DFT results

## 4H-SiC, Si on the C site adjacent to a vanadium-for-Si substitution, 4H polytype, charge 0, Cs but nearly C3v symmetry, atom: the defect's Si, with 3 Si and 1 V as neighbours
PBEsol at r2SCAN's lattice results
highest local vibrational mode (LVM) frequency with only this atom allowed to move: 462 cm^-1